{"formula": "Mo2SbP", "sg": "Pmn21", "xc": "r2SCAN+SOC", "mean atomic volume [Å^3/atom]": 17.0}
{"formula": "Cd₃ZnSe₃Te", "sg": "Cm, #8", "case": "[100] axis strained uniaxially by +0.75%", "xc": "DFT (PBEsol)", "mean atomic volume [Å^3/atom]": 28.1}